Computed values

Task: estimate the r2SCAN result for cadmium incorporated on the palladium sublattice in Y₃Pd₂Sn₃ [P31m] (1 in every 6 substituted) (remark: doubtful: the cells may differ in a second way, such as a distortion that only some of them made, so their differences needn't come from the stated change).
Answer: unit cell dimension a 7.893 angstrom, c-axis lattice parameter 3.665 angstrom, doped-site bond distance d_avg, averaged over the 9 nearest neighbours 3.111 angstrom and ΔV/V (per-atom volumes) 5.107 %